First-principles data

HSE06 hybrid DFT run on a Ge dangling bond (backed by three Ge) near the interface of Al2O3 on Ge(001), 0.3 Å into the Ge from interface 1, the upper (001) face of Ge against Al2O3, Fermi level at the VBM of Ge, against H2 molecules (remark: one site in one model; includes a wider rearrangement of the stack; not checked against measurements) finished: formation energy from the H-passivated site (charge +1) = -1.01 eV
HSE06 hybrid DFT run on Si dangling bond (backed by three Si) near the interface of HfO2/SiO2 on Si(001) (model 2), 0.8 Å into the Si from interface 1, the upper (001) face of Si against SiO2, Fermi level at the VBM of Si, against H2 molecules (remark: one site in one model; not checked against measurements) finished: formation energy from the H-passivated site (charge +1) = 1.13 eV, formation energy from the H-passivated site (charge 0) = 1.18 eV, formation energy from the H-passivated site (charge -1) = 1.99 eV
HSE06 hybrid DFT run on near-interface trivalent silicon (two Si back bonds, one O back bond), Al2O3 on Si(001), 0.6 Å into the Si from interface 2, the lower (001) face of Si against Al2O3, Fermi level at the VBM of Si, against H2 molecules (remark: one site in one model; not checked against measurements) finished: formation energy from the H-passivated site (charge +1) = 0.92 eV, formation energy from the H-passivated site (charge 0) = 1.22 eV, formation energy from the H-passivated site (charge -1) = 1.73 eV
HISS run on an O dangling bond (backed by one Si) near the interface of SiO2 on Si(111), 4.2 Å into the amorphous SiO2 from interface 1, Fermi level at the VBM of Si, against H2 molecules (remark: one site in one model; not checked against measurements) finished: formation energy from the H-passivated site (charge -1) = 3.15 eV
r2SCAN meta-GGA run on undercoordinated Ge atom (three bonds to Si, one dangling bond) near the boundary between SiO2 and the (001) surface of relaxed Si0.75Ge0.25, 0.6 Å into the Si0.75Ge0.25 from interface 2, Fermi level at the VBM of Si0.75Ge0.25, against H2 molecules (remark: one site in one model; not checked against measurements) finished: formation energy from the H-passivated site (charge +1) = 1.60 eV, formation energy from the H-passivated site (charge 0) = 0.99 eV, formation energy from the H-passivated site (charge -1) = 1.05 eV
HSE06 hybrid DFT run on C dangling bond (backed by three Si, a C adatom over a second-layer C) near the interface of SiO2 on the polar faces of 4H-SiC, 0.4 Å into the amorphous SiO2 from interface 1, the Si face, (0001), of 4H-SiC against SiO2, Fermi level at the VBM of 4H-SiC, against H2 molecules (remark: one site in one model; not checked against measurements) finished: formation energy from the H-passivated site (charge +1) = -0.09 eV, formation energy from the H-passivated site (charge 0) = 2.39 eV, formation energy from the H-passivated site (charge -1) = 5.65 eV
HISS run on N-Si2Al dangling bond near the polar Al0.25Ga0.75N/Si3N4 interfaces, 1.1 Å into the amorphous Si3N4 from interface 1, the metal face, (0001), of Al0.25Ga0.75N against Si3N4, Fermi level at the VBM of Al0.25Ga0.75N, against H2 molecules (remark: one site in one model; the carrier is trapped on other atoms nearby; not checked against measurements) finished: formation energy from the H-passivated site (charge 0) = 2.31 eV
r2SCAN meta-GGA run on Si2=N• dangling bond near the Si3N4/polar GaN interfaces, 3.4 Å into the amorphous Si3N4 from interface 2, the N face, (000-1), of GaN against Si3N4, Fermi level at the VBM of GaN, against H2 molecules (remark: one site in one model; not checked against measurements) finished: formation energy from the H-passivated site (charge 0) = 1.93 eV, formation energy from the H-passivated site (charge -1) = 3.20 eV